[DFT-r2SCAN] tetragonal MoMn2Ni9 (space group P4/mmm, tetragonal): bulk modulus B = 206 GPa
[DFT-r2SCAN] hexagonal CaZnPb (space group P63mc, hexagonal): bulk modulus B = 46 GPa